When the gas-phase dissociative ionization e⁻ + VI3 → VI2 + I⁺ + 2 e⁻ is calculated with B2GP-PLYP-D3(BJ)//ωB97X-D3(BJ) (remark: not checked against measurements; includes a large, rough spin-orbit shift; an electronic state is unsure), the 0 K thermochemical threshold energy is 12.39 eV.

When solid C9H27ClSi4 (SMILES C[Si](C)(C)[Si](Cl)([Si](C)(C)C)[Si](C)(C)C) (molecular crystal, space group Pa-3, 8 formula units per primitive cell) is calculated with rev-vdW-DF2, the dens. is 1.066 g/cm^3 and the lattice constant is 15.222 Å.

When a vacant O site with 2 additional H near the a-SiO₂/a-InGaZnO₄ interface (model #2) (d_int = 3.2 Å (in a-InGaZnO₄, from interface #1)) is calculated with r²SCAN (remark: one site in one model; the passivant doesn't stay bonded at the defect; the defect moves or rebonds away from this site; its depth differs with its charge; this method missed its lab check), the r(O-H) at charge +4 is 0.973 Å, the harmonic O-H stretching-mode wavenumber (q = +4) is 3615 cm⁻¹, the O-H stretching-mode wavenumber including anharmonicity, charge state +4 is 3414 cm⁻¹, the harmonic ν̃(O–D) for defect charge +4 is 2632 cm⁻¹ and the anharmonic O-D stretching frequency, charge state +4 is 2525 cm⁻¹.

When the neutral complex [Mg(C₆H₄O₂)(H₂O)₄] in water (octahedral, singlet, ligand bound by 2 phenolic O; ligand, in any protonation state: catecholate) is calculated with B3LYP-D4/C-PCM with no outer waters, the O–H distance for the bond involving the most positive hydrogen atom is 0.970 Å, the zero-point energy is 479.2 kJ/mol and the coordination number of Mg is 6.

When heavily aluminum-doped β-Ga₂O₃ (C2/m) with dopants occupying 4.17% of the gallium sites (1.6×10²¹ atoms/cm³) (periodically repeated neutral dopants, site with 6 O neighbors and point symmetry m, r2SCAN lattice constants of the pristine host, no SOC) is calculated with LAK on r2SCAN geometries (remark: the same calculation in HSE06 missed its lab check; another form is close in energy, and other methods may prefer it), the calculated energy gap change due to doping, between the band edges of host character is 0.022 eV.

We ran PBEsol on rescaled r2SCAN geometries (VASP) on Sn_In at the (111) intrinsic stacking fault in cubic InSb (F4̄3m) (in the q = +1 charge state) (remark: not checked against measurements; uncertain by about 0.005 eV from the potential step across the fault) and found that its dopant segregation energy at the site closest to the fault plane, taken from the side of the polar fault with the lower dopant energy, negative values meaning segregation is favored is -0.003 eV.

We ran r2SCAN+rVV10 on a wurtzite GaN(0001) thin-film capacitor with its top and bottom Pt(111) electrodes shorted together (8-cation-layer monodomain film, abrupt interfaces, face-centered cubic platinum strained to match, polarization pointing from the first layer to the last) (remark: not checked against measurements) and found that its layer-averaged cation Bader charge (cation layer 7) is 1.62 e and its layer-averaged cation Bader charge (cation layer 8) is 1.47 e.

We ran ωB97M(2)//PBE0-D3(BJ) on the gas-phase reaction Al(vinyl)3 → AlH(vinyl)2 + C2H2 (remark: not checked against measurements) and found that its ΔH‡ (298 K), one step is 201.7 kJ/mol.

We ran r²SCAN on aluminum substituting for ruthenium at the Σ9 (221)[11̄0] symmetric tilt grain boundary in CsCl-type RuAl (antisite on the Ru sublattice, 2.9 Å from the boundary plane, areal density 1/0.80 nm⁻²) (remark: not checked against measurements) and found that its E_seg relative to a substitutional site in bulk RuAl (negative if bound) is -0.67 eV.

When a Zn atom (neighbours O at 1.87, 1.95, 2.02 and 2.11 Å; nearest metal Ga at 2.76 Å; 4.25 Å from the defect) at an O vacancy (charge +1; the missing O was bonded to 2 In and 1 Ga; nearest metals In at 2.1 Å, Ga at 2.5 Å, In at 2.6 Å, Zn at 3.1 Å and In at 4.0 Å) in amorphous In-Ga-Zn oxide (In:Ga:Zn = 1:1:2) is calculated with LAK on r2SCAN geometries (remark: a learned potential made the glass; this form is never the stable one in HSE06), the s-projected atomic spin population (PAW sphere) is 0.007 electrons, the p spin population ρp inside the atom's PAW sphere is 0.006 electrons and the l = 2 spin population in the atom's PAW augmentation sphere is 0.000 electrons.

When the aqueous conversion of [FeF3(H2O)3]⁻ (octahedral, quintet) to [FeF3(H2O)]⁻ (tetrahedral, quintet) (balanced by liquid water) is calculated with ωB97M-V/SMD//B3LYP-D4 with 12 explicit outer waters and a learned potential's vibrations (remark: not checked against measurements; unsure by about 10 kJ/mol), the ΔG° at 25 °C is 38.0 kJ/mol.

We ran transition-state theory on r2SCAN+rVV10 on the etch step *Mg + *OH + HCl(g) → *Mg-Cl + H2O(g) (HCl turning OH into H2O) on hydroxylated MgO(111), with 13.1 bridging OH per nm² (simulation box with 0.91 nm² in-plane area) (remark: not checked against measurements; a barrierless path may exist; a higher saddle may lie on the way; the saddle covers only a later part of the step; the saddle may be that of another motion) and found that its log10 of the reaction rate per free site in s⁻¹ from the gas phase at 1 Torr and 25 °C is 3.3, its log10 of the reaction rate per free site in s⁻¹ from the gas phase at 1 Torr and 250 °C is 3.4, its log10 of the reaction rate per free site in s⁻¹ from the gas phase at 1 Torr and 600 °C is 3.5, its log10 of the barrier-crossing rate constant in s⁻¹ from the path's initial state at 25 °C is -4.0, its log10 of the barrier-crossing rate constant in s⁻¹ from the path's initial state at 250 °C is 3.5 and its log10 of the barrier-crossing rate constant in s⁻¹ from the path's initial state at 600 °C is 7.5.